DFT results

DFT (r2SCAN) predicts that a neutral P vacancy (next to 3 Ga and 1 In) in In3Ga4P4As3 (space group R3m) (42-atom cell) has an average outward displacement of the defect's nearest neighbors of -0.167 Å and a maximum host-atom displacement Δr_max of 0.753 Å.
r2SCAN+rVV10 gives a neutral Va(S) center in 2H-CrS2 (24 atoms per supercell) (remark: doubtful) an average outward displacement of the defect's nearest neighbors of 0.139 Å and a maximum host-atom displacement Δr_max of 0.241 Å.
DFT (r2SCAN) predicts that a neutral Va(Ge) center in Yb4Os7Ge6 (space group Im-3m, cubic) (34 atoms per supercell) has an average outward displacement of the defect's nearest neighbors of -0.086 Å and a maximum host-atom displacement Δr_max of 0.158 Å.
DFT (r2SCAN) gives a neutral Va(Si) center (next to 2 Ge, 2 Mo, 6 Ru and 4 Si) in Mo2Ru3Si3Ge2 (space group P2/m, monoclinic) (30 atoms per supercell) an average outward displacement of the defect's nearest neighbors of -0.011 Å and a maximum host-atom displacement Δr_max of 0.250 Å.
DFT (r2SCAN) predicts that a neutral Va(Ru) center in RuPt2CuAl2 (space group P-4m2, tetragonal) (24 atoms per supercell) has an average outward displacement of the defect's nearest neighbors of 0.052 Å and a maximum host-atom displacement Δr_max of 0.073 Å.
DFT (r2SCAN) predicts that a neutral Va(Cr) center (site 1 of 2) in Ta4Cr2C3 (space group P3m1, trigonal) (36 atoms per supercell) has an average outward displacement of the defect's nearest neighbors of 0.055 Å and a maximum host-atom displacement Δr_max of 0.105 Å.
DFT (r2SCAN) predicts that a neutral Y-on-Mg antisite in CaMgY2 (space group P4mm) (32-atom cell) has an average outward displacement of the defect's nearest neighbors of 0.042 Å and a maximum host-atom displacement Δr_max of 0.120 Å.
DFT (PBEsol) predicts that a neutral Fe(Co) center (next to 4 Fe, 5 Ni and 3 Pt) in Fe3Co2Pt3Ni4 (space group Pm, monoclinic) (24 atoms per supercell) has an average outward displacement of the defect's nearest neighbors of 0.009 Å and a maximum host-atom displacement Δr_max of 0.036 Å.
DFT (r2SCAN) gives a neutral Ba vacancy in Ba2CaPd3Bi4 (space group P-4m2) (30-atom cell) an average outward displacement of the defect's nearest neighbors of -0.028 Å and a maximum host-atom displacement Δr_max of 0.248 Å.
DFT (r2SCAN) gives a neutral P-on-B antisite (site 3 of 3) in Ga2Al2B3P7 (space group Cm) (42-atom cell) an average outward displacement of the defect's nearest neighbors of 0.244 Å and a maximum host-atom displacement Δr_max of 0.325 Å.
DFT (PBEsol) gives a neutral Ni vacancy in ScPdNi2 (space group P4/mmm) (32-atom cell) an average outward displacement of the defect's nearest neighbors of 0.000 Å and a maximum host-atom displacement Δr_max of 0.103 Å.
DFT (r2SCAN) gives a neutral Cl(As) center (site 1 of 2) in Ba4As2ClI (space group P2/m, monoclinic) (32 atoms per supercell) an average outward displacement of the defect's nearest neighbors of 0.170 Å and a maximum host-atom displacement Δr_max of 0.211 Å.
DFT (r2SCAN) predicts that a neutral Va(Al) center (site 2 of 2) in InAl2N3 (space group R3, rhombohedral) (24 atoms per supercell) has an average outward displacement of the defect's nearest neighbors of 0.212 Å and a maximum host-atom displacement Δr_max of 0.354 Å.
DFT (r2SCAN) predicts that a neutral Va(Fe) center in Zr2FeAl3 (space group R-3m, rhombohedral) (24 atoms per supercell) (remark: doubtful: the result may have an error that comes from the set-up or the analysis) has an average outward displacement of the defect's nearest neighbors of -0.015 Å.
DFT (r2SCAN) predicts that a neutral Va(Zr) center (8-fold site) in Zr2Sb (space group I4/mmm, tetragonal) (30 atoms per supercell) has an average outward displacement of the defect's nearest neighbors of -0.122 Å and a maximum host-atom displacement Δr_max of 0.246 Å.
DFT (r2SCAN) gives a neutral In-on-As antisite (site 2 of 5) in InAl3As4 (space group P-4m2) (32-atom cell) an average outward displacement of the defect's nearest neighbors of 0.150 Å and a maximum host-atom displacement Δr_max of 0.221 Å.
DFT (r2SCAN) gives a neutral Va(P) center in BaPdCu5P2 (space group P4/mmm, tetragonal) (36 atoms per supercell) an average outward displacement of the defect's nearest neighbors of -0.039 Å and a maximum host-atom displacement Δr_max of 0.129 Å.
DFT (r2SCAN) predicts that a neutral Va(Al) center (next to 2 As and 2 Sb) in In4Al4As3Sb5 (space group Fmm2, orthorhombic) (32 atoms per supercell) has an average outward displacement of the defect's nearest neighbors of -0.179 Å and a maximum host-atom displacement Δr_max of 0.260 Å.
DFT (r2SCAN) predicts that a neutral Va(Au) center in Pd3Au4Bi (space group I4/mmm, tetragonal) (32 atoms per supercell) has an average outward displacement of the defect's nearest neighbors of -0.047 Å and a maximum host-atom displacement Δr_max of 0.337 Å.
DFT (r2SCAN) predicts that a neutral Cs(Sr) center in CsSrF3 (space group P4/mbm, tetragonal) (40 atoms per supercell) has an average outward displacement of the defect's nearest neighbors of 0.185 Å and a maximum host-atom displacement Δr_max of 1.016 Å.
DFT (r2SCAN) predicts that a neutral Va(Hf) center in HfIn2 (space group P4/mmm, tetragonal) (24 atoms per supercell) has an average outward displacement of the defect's nearest neighbors of -0.034 Å and a maximum host-atom displacement Δr_max of 0.035 Å.
DFT (r2SCAN) predicts that a neutral Al-on-Cu antisite (next to 3 Al and 9 Cu) in Ag3Cu2Al3 (space group P3m1) (32-atom cell) has an average outward displacement of the defect's nearest neighbors of 0.040 Å and a maximum host-atom displacement Δr_max of 0.144 Å.
DFT (r2SCAN) gives a neutral Va(Sn) center in ScSnO2 (space group R-3m, rhombohedral) (28 atoms per supercell) an average outward displacement of the defect's nearest neighbors of 0.100 Å and a maximum host-atom displacement Δr_max of 0.204 Å.
DFT (r2SCAN) predicts that a neutral Va(Cu) center (site 2 of 2) in LaPd6Cu6 (space group C2/m, monoclinic) (26 atoms per supercell) has an average outward displacement of the defect's nearest neighbors of -0.026 Å and a maximum host-atom displacement Δr_max of 0.076 Å.
DFT (r2SCAN) gives a neutral Ni-on-Au antisite (next to 8 Au and 4 Ni) in MoNiAu2 (space group P4mm) (32-atom cell) an average outward displacement of the defect's nearest neighbors of -0.063 Å and a maximum host-atom displacement Δr_max of 0.097 Å.
DFT (r2SCAN) gives a neutral Pt(Al) center (11-fold site) in Co2PtCu4Al3 (space group P3m1, trigonal) (30 atoms per supercell) an average outward displacement of the defect's nearest neighbors of -0.020 Å and a maximum host-atom displacement Δr_max of 0.203 Å.
DFT (PBEsol) gives a neutral Va(Al) center (12-fold site) in PdAl6Ge2 (space group P31m, trigonal) (27 atoms per supercell) an average outward displacement of the defect's nearest neighbors of -0.087 Å and a maximum host-atom displacement Δr_max of 0.199 Å.
DFT (r2SCAN) predicts that a neutral In(Pd) center in PdNiCuIn2 (space group P3m1, trigonal) (30 atoms per supercell) has an average outward displacement of the defect's nearest neighbors of 0.084 Å and a maximum host-atom displacement Δr_max of 0.266 Å.
DFT (r2SCAN) predicts that a neutral Va(Sn) center in La10Sn3Sb3 (space group P-62m, hexagonal) (32 atoms per supercell) has an average outward displacement of the defect's nearest neighbors of 0.017 Å and a maximum host-atom displacement Δr_max of 0.132 Å.
hybrid DFT (HSE06) gives a neutral Si(Ge) center (site 5 of 7) in Ge7Si5 (space group Pm, monoclinic) (24 atoms per supercell) an average outward displacement of the defect's nearest neighbors of -0.033 Å and a maximum host-atom displacement Δr_max of 0.038 Å.
DFT (r2SCAN) predicts that a neutral Sn vacancy (next to 3 Mg and 6 Yb) in YbMgSn (space group P31m) (27-atom cell) (remark: doubtful) has an average outward displacement of the defect's nearest neighbors of -0.036 Å and a maximum host-atom displacement Δr_max of 0.148 Å.
hybrid DFT (HSE06) predicts that a neutral As(P) center (site 4 of 5) in In4Al2P5As (space group Cm, monoclinic) (48 atoms per supercell) has an average outward displacement of the defect's nearest neighbors of 0.061 Å and a maximum host-atom displacement Δr_max of 0.070 Å.